According to HSE06, Si_{Ga}[0] (4-fold site) in La2Pd4Ga3Si (C222, no. 21) (30-atom cell, from the pure elements) (remark: doubtful: it includes the strain energy of another functional's geometry) has an E_f of -0.09 eV.
At the PET-OMAD-S (machine-learned potential) level, V_{Sb}[0] (next to 1 Al, 1 Ga and 2 In) in In3GaAl2Sb6 (P2, no. 3) (24-atom cell, from the pure elements) shows an E_f of 2.26 eV.